First-principles data

DFT-PBE predicts that Ru2TaSn (Fm-3m) has a ΔH_f of -0.23 eV per atom. DFT-PBE predicts that Mn5Pd13Ge2 (Amm2) has a magnetization M of 1.16 Bohr magnetons per atom. rev-vdW-DF2 predicts that AgAs4O6Br (R3m) has a calculated density of 4.59 g/cm^3 and a formation energy ΔE_cp relative to the most competing phases of 92 meV per atom. DFT-r2SCAN predicts that CuPN2 (I-42d) has a magnetization M of 0.00 Bohr magnetons per atom. DFT-PBE predicts that tungsten telluride (Pnma) has a ΔH_f of -0.10 eV per atom. In the lab, WTe2 (Pmn21) shows a formation enthalpy of -38 kJ/mol (single crystal, 298.15 K, fluorine combustion calorimetry). DFT-r2SCAN predicts that Ni3Zn (I4/mmm) has a calculated density of 9.11 g/cm^3, a formation energy ΔE_cp relative to the most competing phases of 16 meV per atom, an E_coh of 3.97 eV per atom and a DOS at the Fermi level of 0.64 per eV per atom. DFT-HSE06 predicts that Cs2AgAuC4 (I4/mmm) has a calculated E_gap of 3.18 eV. r²SCAN+rVV10 predicts that calcium metavanadate (C2/c) has a cell volume per atom of 11.8 Å³ per atom.